| Formula | Space group | Theory | Result | observed |
|---|---|---|---|---|
| SnGe₂TeSe₂ | No. 36 | r2SCAN+rVV10 shifted to the HSE06 gap | refractive index at long wavelengths 5.06; electronic permittivity 25.6; refractive index at 589 nm 3.82; birefringence at long wavelengths 0.327; birefringence at 589 nm 1.959; onset of direct absorption at 1 per μm 0.86 eV | - |
| LiCuMn₂O₆ | No. 8 | r2SCAN+U shifted to the HSE06 gap | refractive index at long wavelengths 2.33; electronic permittivity 5.45; refractive index at 589 nm 2.71; birefringence at long wavelengths 0.632; birefringence at 589 nm 1.005; onset of direct absorption at 1 per μm 2.14 eV | - |
| Nb2F13 | P-1 | r2SCAN+rVV10 shifted to the HSE06 gap | refractive index at long wavelengths 1.66; electronic permittivity 2.75; refractive index at 589 nm 1.71; birefringence at long wavelengths 0.257; birefringence at 589 nm 0.359; Abbe number 14 | - |
| CsZn₂ScBr₈ | No. 148 | r2SCAN+rVV10 shifted to the HSE06 gap | refractive index at long wavelengths 1.91; electronic permittivity 3.65; refractive index at 589 nm 1.97; birefringence at long wavelengths 0.008; birefringence at 589 nm 0.010; Abbe number 22 | - |
| Ra2MnTaO6 | I4/mmm | r2SCAN+U shifted to the HSE06 gap | refractive index at long wavelengths 2.15; electronic permittivity 4.61; refractive index at 589 nm 2.22; birefringence at long wavelengths 0.136; birefringence at 589 nm 0.179; Abbe number 19 | - |
| SeICl | P1 | r2SCAN+rVV10 shifted to the HSE06 gap | refractive index at long wavelengths 2.41; electronic permittivity 5.83; refractive index at 589 nm 2.74; birefringence at long wavelengths 0.559; birefringence at 589 nm 0.861; onset of direct absorption at 1 per μm 1.87 eV | - |
| double perovskite cesium sodium lanthanum chloride | - | r2SCAN+rVV10 shifted to the HSE06 gap | refractive index at long wavelengths 1.65; electronic permittivity 2.73; refractive index at 589 nm 1.67; Abbe number 46; onset of direct absorption at 1 per μm 6.61 eV; calculated onset above band gap 0.08 eV | - |
| bismuth(III) telluride | No. 62 | r2SCAN shifted to the HSE06 gap + spin-orbit coupling | refractive index at long wavelengths 5.43; electronic permittivity 29.5; refractive index at 589 nm 4.45; birefringence at long wavelengths 1.397; birefringence at 589 nm 0.427; onset of direct absorption at 1 per μm 0.46 eV | Bi2Te3 (phase not stated): refractive index = 9.2 (mean over infrared transmission region), electronic permittivity = 85 (in the basal plane, 15 K, infrared reflectance) |